compound	symmetry	functional	theoretical VBM–CBM gap [eV]
Rb2CdF2I2	I4/mmm	r2SCAN+D3(BJ)	3.05